We ran DFT (r2SCAN) on a P vacancy near the HfO$_{2}$/InP(001) (In-terminated) interface (2.0 Å into the InP from interface 2, the lower cation-terminated (001) face of InP against HfO2, at a site bonded to 4 In) (remark: one site in one model; includes a wider rearrangement of the stack; the same calculation in HSE06 missed its lab check) and found that its +1/0 trap level above the InP valence band edge is 0.86 eV and its 0/-1 trap level above the InP valence band edge is 0.93 eV.
When P on In's site near the interface of Al2O3 on In-terminated InP(001) (0.9 Å into the InP from interface 1, the upper cation-terminated (001) face of InP against Al2O3, at a site bonded to 2 O + 2 P) is calculated with TASK (remark: one site in one model; includes a wider rearrangement of the stack; the same calculation in HSE06 missed its lab check), the +2/0 trap level above the InP valence band edge is 0.99 eV.